Simulation summary

| Compound | Space group | System | Functional | Remark | Result |
|---|---|---|---|---|---|
| Sc2GeSi | Amm2 | -0.5% (001) biaxial strain | DFT (PBE) | - | average DOS within approximately ±0.2 eV of the Fermi level 0.498 states/eV per atom; average electron speed at the Fermi level 4.443 10⁵ m/s; E_strain 0.707 meV atom⁻¹; avg. in-plane stress (+ = tension) -1.242 GPa |
| In4NP2Sb | P-4m2 | +6.75% shear strain between [001] and [100] | DFT (PBE) | doubtful | average DOS within approximately ±0.2 eV of the Fermi level 0.110 states/eV per atom |
| Ac2ZnSn | Fm-3m | +1% biaxial strain in (001), no Poisson relaxation | DFT (PBEsol) | - | average DOS within approximately ±0.2 eV of the Fermi level 0.900 states/eV per atom; average electron speed at the Fermi level 3.706 10⁵ m/s; E_strain 2.065 meV atom⁻¹; avg. in-plane stress (+ = tension) 0.996 GPa |
| L10 NiMn | P4/mmm | - | DFT (PBE) | - | average DOS within approximately ±0.2 eV of the Fermi level 0.716 states/eV per atom; average electron speed at the Fermi level 3.379 10⁵ m/s; electron spin polarization in an energy window around EF -61.25 %; largest single-site spin moment (m_max) 3.535 Bohr magnetons |
| B31 nickel monosilicide | - | +2.4% (001) biaxial strain | DFT (PBEsol) | - | average DOS within approximately ±0.2 eV of the Fermi level 0.247 states/eV per atom; E_strain 11.96 meV atom⁻¹; avg. in-plane stress (+ = tension) 6.484 GPa |
| CdIn2SnSb4 | Cm | +1.5% (001) biaxial strain | DFT (LDA) | doubtful | average DOS within approximately ±0.2 eV of the Fermi level 0.061 states/eV per atom |
| TaVN2 | P4/mmm | - | WC | - | average DOS within approximately ±0.2 eV of the Fermi level 0.688 states/eV per atom; average electron speed at the Fermi level 5.065 10⁵ m/s; electron spin polarization in an energy window around EF 24.05 %; largest single-site spin moment (m_max) 0.694 Bohr magnetons |
| Pb2BiTaO6 | P4/mmm | at 9 GPa | DFT (PBEsol) | - | average DOS within approximately ±0.2 eV of the Fermi level 0.214 states/eV per atom |